Computed values

HfO$_2$ (polar orthorhombic Pca2₁) doped with Ba on 6.25% of the cation sublattice and charge-balanced by vacancies on 3.12% of O sites, (001) layer under equibiaxial strain of 0%, one Hf$_{30}$Ba$_2$O$_{62}$ special quasi-random cell, domain-wall-free switching through Pbcm with oxygen displaced across the cation layers by HSE06 on r²SCAN+rVV10 geometries => calculated bandgap (at the transition state) 5.11 eV